Computed values

rhombohedral Bi1 Li1 O3 in R-3c, (0001) biaxial strain, ε = -2% by GGA-PBE => energy relative to the unstrained cell 6.730 meV/atom, mean in-plane stress, positive in tension -4.263 GPa
Hg2SSe in P3m1, +3% biaxial strain in the (0001) plane, other dimensions held by GGA-PBE => energy relative to the unstrained cell 17.58 meV/atom, mean in-plane stress, positive in tension 2.974 GPa
bunsenite (NiO), (001) biaxial strain, ε = -1.2% by MACE-MPA-0 (machine-learned potential) (remark: not the ground state) => energy relative to the unstrained cell 3.451 meV/atom, mean in-plane stress, positive in tension -4.860 GPa
rhombohedral Ag1 Li1 Nb1 O6 Ta1 in R3, uniaxial [1-100] strain of +2% by PET-MAD-S 1.6 (machine-learned potential) => energy relative to the unstrained cell 2.083 meV/atom, uniaxial stress, positive in tension 2.810 GPa
rhombohedral Cu1 Nb1 O3 in R-3c, (0001) biaxial strain, ε = -1% by GGA-PBE => energy relative to the unstrained cell 2.620 meV/atom
Pb5S3Se2 in R-3m, +3% biaxial strain in the (0001) plane by PET-OMAD-S (machine-learned potential) => energy relative to the unstrained cell 7.890 meV/atom, mean in-plane stress, positive in tension 1.587 GPa
trigonal Mo1 Se2 Te2 W1 in P3m1, +2.25% biaxial strain in (0001), no Poisson relaxation by rVV10 => energy relative to the unstrained cell 12.55 meV/atom, mean in-plane stress, positive in tension 3.564 GPa
monoclinic O8 Sc1 Ta2 Y1 in P2, uniaxial [010] strain of +0.8% by GGA-PBEsol => energy relative to the unstrained cell 0.152 meV/atom, uniaxial stress, positive in tension 0.769 GPa
rhombohedral Mn1 O6 Ti2 Zn1 in R3, applied [1-100]–[11-20] shear of +0.75% by rigid-ion Morse (force field) => energy relative to the unstrained cell 0.179 meV/atom, shear stress 0.709 GPa
trigonal Ge9 Si2 Sn1 in P3m1, (0001) biaxial strain, ε = +2.4% by GGA-PBEsol => energy relative to the unstrained cell 12.13 meV/atom, mean in-plane stress, positive in tension 3.397 GPa
rhombohedral Ba2 Cl1 Cu1 O2 in R-3m, (0001) biaxial strain, ε = +1% by PET-OMat-S (machine-learned potential) => energy relative to the unstrained cell 1.257 meV/atom, mean in-plane stress, positive in tension 0.765 GPa
CaMgCo2Al8 in Cmmm, +2% biaxial strain in the (001) plane by GGA-PBEsol (remark: doubtful: it includes the strain energy of another functional's geometry) => energy relative to the unstrained cell 9.674 meV/atom